1. reaction Ru(Me-amd)2(CO)2* + O* → Ru(CH3NC(CH3)NCH2)(Me-amd)(CO)2* + OH* on Ru(10-11), Me-amd: N,N'-dimethylacetamidinate: rev-vdW-DF2 (remark: this method puts whole depositions too far uphill) reaction energy with each species adsorbed separately -0.02 eV